- rhombohedral Al4 Co1 Ir1 Rh2 (space group R-3m), (11-20) surface plane, d_slab = 10.4 Å: HSE work function 4.93 eV
- tetragonal Bi1 Ta1 Ti2 (space group P4/mmm), (110) surface plane, d_slab = 9.8 Å: r²SCAN work function 4.22 eV